CCSD(T)//ωB97X-D3(BJ) predicts that O⁺ fragment ion production via e⁻ + NO2 → NO + O⁺ + 2e⁻ in the gas phase (remark: not checked against measurements) has a thermochemical threshold energy at 0 K of 16.52 eV.
B2GP-PLYP-D3(BJ)//ωB97X-D3(BJ) gives the gas-phase dissociative ionization e⁻ + CoOBr → CoBr⁺ + O + 2 e⁻ (remark: not checked against measurements) a thermochemical threshold energy at 0 K of 12.93 eV.